First-principles data

Compound & Symmetry & System & Functional & Result \\
\hline
GaAlSb2 & I-42d & at 600 K & r²SCAN+rVV10 & cubic anharmonic force as a percentage of the harmonic force at classical thermal displacements 24; percent of heat-carrying phonon scattering due to four-phonon processes 31; percentage of lattice thermal conductivity from wave-like tunnelling 1 \\
InSbTe3 & R3m & - & HSE06 with spin–orbit coupling & undoped a-axis Seebeck coefficient at 300 K -61 μV/K; undoped a-axis Seebeck coefficient at 600 K -71 μV/K; undoped a-axis Seebeck coefficient at 900 K -58 μV/K; undoped c-axis Seebeck coefficient at 300 K -144 μV/K; undoped c-axis Seebeck coefficient at 600 K -142 μV/K; undoped c-axis Seebeck coefficient at 900 K -140 μV/K \\